Q: What does r2SCAN shifted to the HSE06 gap give for Nb₂FeNiSn₂ (I4̄2d, #122)?
A: The real part of the refractive index at 589 nm with the electric field perpendicular to c is 5.69 and the index of refraction for c-polarized light (589 nm) is 6.66.

Task: estimate the r2SCAN+U result for MnCrAsO₆ (P4₂nm, #102).
Answer: zz component of the Mn electric-field-gradient tensor in its principal axis system -0.82 ×10²¹ V/m², asymmetry parameter η of the Mn EFG tensor 0.87, magnitude of CQ(Mn) 6.51 MHz, highest pure quadrupole resonance frequency of manganese 1.76 MHz, zz component of the Cr electric-field-gradient tensor in its principal axis system 0.67 ×10²¹ V/m² and asymmetry parameter η of the Cr EFG tensor 0.64

Q: What does r2SCAN+rVV10 give for KNaAg₂I₄ (I222, #23)?
A: The CBM effective mass is 0.59 m₀.

Q: What does r²SCAN give for K2HfTe3O12 (R-3m)?
A: The ab-plane effective electron mass is 0.45 m₀ and the c-axis electron effective mass is 0.39 m₀.

Task: estimate the r2SCAN+U result for Mn₃O₄F₂ (P1̄, #2).
Answer: elastic modulus c44 66.6 GPa, elastic modulus c55 91.6 GPa, elastic modulus c66 102 GPa, elastic modulus c14 6.7 GPa, elastic modulus c15 -22.3 GPa and elastic modulus c16 25.0 GPa

Q: What does HSE give for Ag₃MoCl₈ (C222, #21)?
A: The maximum absolute local magnetic moment on Mo (atomic-sphere integration) is 1.72 μB, the maximum absolute local magnetic moment on Ag (atomic-sphere integration) is 0.27 μB and the maximum absolute local magnetic moment on Cl (atomic-sphere integration) is 0.14 μB.

Q: What does r²SCAN give for Ca2Ni4SbAs3 (P-4m2)?
A: The real part of the dielectric constant at a wavelength of 633 nm is -3.4 and the optical dielectric constant (imaginary part, 633 nm) is 8.6.

Q: What does r2SCAN+U+rVV10 give for VF₄ (C2/m, #12)?
A: The V–F nearest-neighbor distance is 1.73 Å.

Task: estimate the r²SCAN result for La₂MgPt₄Sn₃ (P4̄m2, #115).
Answer: formation energy from the elements -1.0 eV atom⁻¹

Q: What does r2SCAN+U give for MoP3O9 (Cc)?
A: The average on-site plus induced spin moment μs per Mo is 3 μB.

Q: What does r²SCAN give for TiNbSn (P6₃/mmc, #194)?
A: The average QTAIM atomic volume of Ti is 11.8 Å^3, the average QTAIM atomic volume of Nb is 18.7 Å^3 and the average QTAIM atomic volume of Sn is 24.7 Å^3.

Task: estimate the r2SCAN+rVV10 result for C24H22Cu2I2N4 (P-1).
Answer: cell volume per atom 10 A^3/atom